AuGa<sub>2</sub> on an InAlAs<sub>2</sub>(001) substrate by r2SCAN with HSE06 band edges (remark: this method failed a lab check: a barrier's change between two contacts on one III–V crystal; this method failed a lab check: a barrier's change between two nitrides or other such compounds on Si or Ge) => n-type Schottky barrier 0.686 eV, p-type Schottky barrier 0.674 eV
a-La<sub>0.8</sub>Si<sub>0.2</sub>O<sub>1.37</sub>N<sub>0.15</sub>/4H-SiC by r2SCAN with hybrid band edges (remark: a learned potential made the glass) => ΔE<sub>v</sub> (hole barrier) 0.768 eV
junction between In<sub>0.9375</sub>Ga<sub>0.0625</sub>As<sub>0.9375</sub>Sb<sub>0.0625</sub> and In<sub>0.625</sub>Ga<sub>0.375</sub>As<sub>0.75</sub>Sb<sub>0.25</sub> grown on InAs(001) by HSE06 with spin–orbit coupling => conduction band step from the first layer to the second layer 0.140 eV, valence band step from the second layer to the first layer -0.207 eV, calculated band gap E<sub>g</sub> of the first layer 0.202 eV, calculated band gap E<sub>g</sub> of the second layer 0.134 eV
B2 PrMg(111)/palmierite-type Sr<sub>3</sub>V<sub>2</sub>O<sub>8</sub>(0001) stack by r2SCAN+rVV10 (remark: this method failed a lab check: work of separation) => work of separation W<sub>sep</sub> 1.67 J m⁻²